DFT results

compound  symmetry  system  theory  remark  result
ThPt4Si  P6/mmm  (0001) surface  GGA-PBEsol  -  surface energy 1.7 J/m²
monoclinic MoTeSe  No. 6  -  r2SCAN+rVV10  -  volume 24 Å³ per atom
MgGaON  Pca21  -  r2SCANh  without LO-TO splitting  highest zone-center phonon 722 cm⁻¹
monoclinic TaW12ReS28  No. 6  -  HSE06+D3  -  volume 18 Å³ per atom
MnCo2As  Fm-3m  (100) surface  r²SCAN  -  surface energy 1.2 J/m²
tetragonal CuBeO2  No. 131  double counting: following, kelvin: 600  r2SCAN+DMFT at 600 K  -  magnetic ions' share of the states at the poorer edge of the gap by DMFT, taken as 0 if there is no gap or a wide band sets it 46 %
Cs6RbNaPb8  Pa-3  -  r2SCAN+rVV10  -  volume 48 Å³ per atom
ThIrSb3  Pbcm  (110) surface  r²SCAN  -  work function 4.2 eV
orthorhombic CuAlSiAs2S  No. 20  -  r2SCANh  -  formation energy -0.5 eV per atom
D019 Fe3Sn  P63/mmc  (11-20) surface  r²SCAN  -  surface energy 1.4 J/m²
FeCo4Al3  P4/mmm  -  r²SCAN  -  volume 11 Å³ per atom
orthorhombic Cr9C7N2  No. 71  -  r²SCAN  -  shear modulus 157 GPa; Young's modulus 392 GPa